First-principles data

An N atom (in C5H16NSi2; bonded to H and 2 Si, and to Si of the surface; donating an H bond to N) of reacted SiMe3(NHSiMe3) (split into C5H16NSi2 (on N and Si) and CH3 (on Si)) on pristine (0001) facet of β-phase Si3N4 (coverage 0.67 per nm²) was studied in HSE06 ΔSCF on r²SCAN+rVV10 geometries (remark: not checked against measurements; the surface is metastable, as it has a lower form; other products may be lower), where its ΔE_B(N 1s) vs. gas-phase SiMe3(NHSiMe3) N bonded to H and 2 Si equals 1.46 eV.
Within PBEsol, N/Mo(100) (single adatom) is found to have a shortest interatomic distance to Mo at the equilibrium adsorption site (lowest in energy) of 2.12 Å, a h_ad at the global-minimum site (zero at the clean surface's outermost atom) of 0.58 Å, a Bader charge at the preferred adsorption site of -1.35 e and an adatom local spin magnetic moment, magnitude, by Hirshfeld analysis at the energetically most favorable site of 0.00 μ_B.
Within RPBE//r²SCAN+rVV10, the reaction O-H* + O-Zr(NEtMe)3* → (O)2Zr(NEtMe)2* + HNEtMe (later ligand exchange; following O-H* + Zr(NEtMe)4 → O-Zr(NEtMe)3* + HNEtMe; the grafted Zr is bonded to one O and two OH of the surface) on (0001) surface of α-Al2O3, hydroxylated with 15.3 bridging OH per nm² (1.37 nm² cell) (remark: not checked against measurements) is found to have a reaction energy to the separated products of -0.67 eV, a best-site reaction energy to the separated products of -1.06 eV, an energy of reaction to the adsorbed products, without desorption of -0.25 eV and a ΔE for desorption of the volatile product of -0.42 eV.
The (In_Sn–Al_Sn) defect complex in rutile SnO2 (charge -1, spin 1/2, about Cs symmetry, nucleus: Sn with 6 O at 2.06 to 2.10 Å, 3.56 Å from the atom with the most spin) was studied in HSE06 (remark: the isotropic part lacks core polarization), where its smallest-magnitude principal value of the ¹¹⁹Sn hyperfine tensor equals 21.3 MHz, its intermediate-magnitude principal component of the tin-119 hyperfine interaction equals 22.4 MHz and its largest-magnitude principal value of the ¹¹⁹Sn hyperfine tensor equals 22.9 MHz.
Within B3LYP-D4/C-PCM, the first transition state in the aqueous cleavage of the Si-N bond of SiF2-NH in the ring SiF2NH(SiH2NH)2 (a cluster model of silicon nitride) by water (helped by H3PO4) (3 further explicit waters, etchant at 1 mol/L, associative path; at this point: Si-O forms) (remark: the vibrations don't confirm a saddle) is found to have a r(Si–N_leaving) of 1.719 Å, an imaginary frequency (absolute value) of 28 cm-1, a Si-O distance (forming bond) of 2.449 Å and an angle between the forming bond and the leaving-group bond of 76 deg.
a single Ta adatom on 1.5% biaxially tensile-strained Au(111) was studied in transition-state theory on r²SCAN+rVV10 (remark: not checked against measurements; the adatom is metastable, as it's lower once it enters or rearranges the surface; the prefactor is assumed, and may be tenfold off), where its per-path rate constant for adatom exchange with a surface atom at 25 °C equals 5e+10 s⁻¹ and its per-path rate constant for adatom exchange with a surface atom at 100 °C equals 1.6e+11 s⁻¹.
The reaction O-Si(NCO)3* + H2O → O-Si(NCO)2(OH)* + HNCO (co-reactant's ligand exchange; following O-H* + Si(NCO)4 → O-Si(NCO)3* + HNCO; the grafted Si is bonded to one O of the surface) on OH-terminated α-cristobalite SiO2(101) with 4.9 OH nm⁻² as single silanols (1.63 nm² cell) was studied in r²SCAN+rVV10 (remark: this method missed its lab check on barriers), where its reaction barrier with respect to the adsorbed initial state equals 0.97 eV, its barrier height measured from the separated reactants equals 0.21 eV and its E_a,rev (from adsorbed products) equals 1.01 eV.
Within r²SCAN+rVV10, the etch step *GaCl + HCl(g) → *GaCl-Cl + H (on 1 As), where Cl is shared with Ga (HCl splitting its H-Cl bond; once the site has reacted with 1 HCl) on clean GaAs(110) surface (1.35 nm² cell) (remark: the molecule first splits at other atoms; the saddle covers only a later part of the step; so low a frequency is only rough) is found to have a lower bound on the magnitude of the TS imaginary frequency of 83 cm-1.
Within LAK on r²SCAN geometries, an O atom (bonded to 1 In and 3 Zn; 3.17 Å from the defect) at an O vacancy holding one H (charge +1; as H on metal; the missing O was bonded to 3 In and 1 Zn; nearest metals In at 2.0 Å, In at 2.1 Å, Zn at 2.5 Å, In at 2.6 Å and Zn at 3.2 Å) in amorphous InGaZnO_x (In/Ga/Zn molar ratio 2/1/3) (remark: such values missed their lab check; a learned potential made the glass) is found to have a ¹⁷O C_Q of -2.56 MHz.
Within r²SCAN+rVV10, a neutral Ga atom on In's site in clean InP(110) (1.47 nm² cell) is found to have a QTAIM charge of the Ga atom in the top atomic layer of 0.82 e, a Bader partial charge on gallium in the 2nd atomic layer of 0.90 e, a QTAIM charge of the Ga atom in the third atomic layer of 0.92 e, a Bader charge of Ga in layer 4 of 0.93 e and a Bader atomic charge of Ga in layer 6 of 0.93 e.
The (Si_Ga–N_P) defect complex in cubic GaP (charge 0, spin 1/2, about Cs symmetry) was studied in HSE06 (remark: probably depends on the cell's size), where its total spin-up minus spin-down population of the Ga atoms equals 0.46 electrons, its total spin-up minus spin-down population of the N atoms equals 0.08 electrons, its total spin-up minus spin-down population of the P atoms equals 0.35 electrons and its total spin-up minus spin-down population of the Si atoms equals 0.11 electrons.
Within LAK on r²SCAN geometries, an O atom (neighbours Ga at 1.78 Å (which has 4 O), Ga at 1.81 Å (4 O); 3.04 Å from the defect) at an O vacancy with one H 2.5 Å away (charge -1; as H on metal; the missing O was bonded to 3 Ga; the metals nearest to the vacant site are Ga at 1.1 Å, Ga at 1.6 Å, Ga at 2.5 Å, Ga at 3.1 Å and Ga at 3.4 Å) in amorphous Ga2O3 (remark: such values missed their lab check; a learned potential made the glass; metals trap two of the electrons; the sign means little, as η is near 1) is found to have a ¹⁷O C_Q of 4.94 MHz and an EFG asymmetry parameter η of 0.94.